{"formula": "Hf3Be4C5", "sg": "No. 166", "xc": "phonons alone in r2SCAN, at 300 K", "mean free path of conduction electrons at 300 K with the r2SCAN meta-GGA [nm]": 22.5}
{"formula": "MgBe3Se4", "sg": "No. 121", "xc": "DFT-r2SCAN", "net magnetic moment μ [μB/atom]": 0.00}
{"formula": "Ta9Ir8AuGa2Ge7", "sg": "No. 156", "xc": "DFT-HSE06", "computed minimum direct band gap [eV]": 1.34}
{"formula": "NaBi2NbO6", "sg": "Pa-3", "xc": "r2SCAN+U", "crystal density [g/cm3]": 6.62, "formation energy with respect to competing phases [meV/atom]": 64}
{"formula": "rosiaite (lead metaantimonate)", "xc": "r2SCAN+rVV10", "G [GPa]": 49, "elastic modulus (E) [GPa]": 127}
{"formula": "ZrAt2", "sg": "No. 194", "xc": "r2SCAN+D4", "formation energy [eV atom⁻¹]": -0.70}
{"formula": "LiBe2AlGe4S8Cl8", "sg": "No. 1", "xc": "DFT-r2SCAN", "mean atomic volume [Å3/atom]": 26.4}
{"formula": "Ni5Al6O14", "sg": "No. 10", "case": "temperature: 300", "xc": "DFT-r2SCAN", "remark": "without scattering by spins", "isotopically pure average lattice thermal conductivity at 300 K (r2SCAN, BTE) [W/m-K]": 17.32}
{"formula": "ordered Cd0.75Zn0.25Se", "sg": "No. 215", "xc": "HSEsol", "computed electronic band gap [eV]": 1.59}
{"formula": "RbCrVO3F3", "sg": "Cc", "xc": "r2SCAN+U", "maximum atomic magnetic moment μ_max [Bohr magnetons]": 2.35, "saturation magnetization [T]": 0.00, "ferromagnetic stabilization energy relative to the lowest competing magnetic order [meV per magnetic atom]": -4}
{"formula": "Cs4SrO3", "sg": "Pbca", "xc": "DFT-r2SCAN", "net magnetic moment μ [μB/atom]": 0.00}
{"formula": "MgBeSiO4", "sg": "No. 62", "xc": "DD-r2SCANH", "computed electronic band gap [eV]": 8.84}
{"formula": "Sc3Ru4Sn", "sg": "No. 123", "xc": "Meep, on r2SCAN", "wire-grid polarizer extinction ratio at 365 nm [dB]": 43.6, "wire-grid polarizer transmittance at 365 nm [%]": 62}
{"formula": "HgCdSbP3", "sg": "No. 76", "case": "(111) slab", "xc": "DFT-r2SCAN", "remark": "may be polar", "specific surface energy [J/m^2]": 0.44}
{"formula": "Ca2SnO4", "sg": "Pbam", "xc": "DFT-HSE06", "net magnetic moment μ [μB/atom]": 0.00}
{"formula": "ordered MoSe1.5S0.5", "sg": "No. 187", "case": "temperature: 300", "xc": "Boltzmann equation in r2SCAN+rVV10", "mean phonon thermal conductivity κph at 300 K calculated using r2SCAN with van der Waals corrections [W/m-K]": 38.8, "smallest eigenvalue of the κL tensor at 300 K (r2SCAN-BTE) [W/m-K]": 1.29, "highest-to-lowest directional ratio of lattice thermal conductivity κl at 300 K obtained by solving the BTE with r2SCAN force constants": 44.76, "mean relative phonon linewidth at 300 K (BTE, r2SCAN) [%]": 0.28, "fraction of the phonon thermal conductivity carried by interband tunneling at 300 K (r2SCAN BTE) [%]": 0.12}
{"formula": "Mo2SiAs", "sg": "No. 187", "case": "(10-10) slab", "xc": "DFT-r2SCAN", "specific surface energy [J/m^2]": 2.19}
{"formula": "Te5Se", "sg": "P2/c", "case": "temperature: 300, bands: hse06, carriers: holes, doping: 19", "xc": "r2SCAN's bands fitted to HSE06's (with spin-orbit coupling)", "band gap used in the calculation (HSE06 with spin-orbit coupling) [eV]": 1.08}
{"formula": "Sc3Si2B4", "sg": "No. 189", "xc": "r2SCAN+rVV10", "mean atomic volume [Å3/atom]": 12.0}
{"formula": "aluminum vanadate", "sg": "No. 12", "xc": "DD-RSH-CAM", "computed electronic band gap [eV]": 5.07}
{"formula": "Li2MgNb4O8", "sg": "No. 10", "xc": "DFT-r2SCAN", "formation energy [eV atom⁻¹]": -2.67}
{"formula": "Zr4BeB7", "sg": "No. 187", "xc": "DFT-r2SCAN", "formation energy with respect to competing phases [meV/atom]": 34, "cohesive energy of the solid [eV atom⁻¹]": 6.77, "density of states at the Fermi level [per eV per atom]": 0.18}
{"formula": "TlPbF3", "sg": "No. 160", "xc": "DFT-HSE06", "HSE06 density-of-states hole mass mdh [mₑ]": 1.99, "HSE06 electron DOS mass [mₑ]": 2.13, "Nv*K* for holes (HSE06)": 1.1, "hole mass mh along the lowest-mass direction with the HSE06 hybrid functional [mₑ]": 1.83, "maximum effective mass of holes over all directions with the HSE06 hybrid functional [mₑ]": 1.88, "min[E_VB1(k) − E_VB2(k)] for the top two valence bands near the VBM (HSE06) [eV]": 1.40}
{"formula": "BeIBr", "sg": "Pna21", "xc": "HSE06+D3", "computed minimum direct band gap [eV]": 5.47, "crystal density [g/cm3]": 4.04, "formation energy with respect to competing phases [meV/atom]": 20}